First-principles data

We ran r2SCAN on La2MgCd in No. 123 and found that its calculated E_gap is 0.00 eV.

When Ta2NbCN2 in No. 6 is calculated with HISS+SOC, the calculated E_gap is 0.00 eV.

When PdAuCuSn in P-1 is calculated with SG4, the D(E) averaged from about 0.4 eV below to about 0.4 eV above E_F is 0.422 states/eV per atom.

We ran PET-OMat-S (machine-learned potential) on Hg2Mg4SeTe5 in No. 156 (-1.6% [11-20] uniaxial strain) and found that its mean atomic volume is 34.0 Å³ per atom.